When an O atom (bonded to 1 Ga and 2 Zn; 2.93 Å from the defect) at interstitial H (charge -1; as a hydroxyl; nearest metals Zn at 2.5 Å, Zn at 2.5 Å, Zn at 3.2 Å, Ga at 3.6 Å and In at 3.6 Å) in amorphous InGaZnO4 of low density (4.75 g/cm³) is calculated with r²SCAN (remark: such values missed their lab check; a learned potential made the glass; metals trap two of the electrons, and in HSE06 such forms are almost never as stable as charge +1), the ¹⁷O NMR quadrupolar coupling parameter C_Q is 5.58 MHz and the electric-field-gradient (EFG) asymmetry η is 0.55.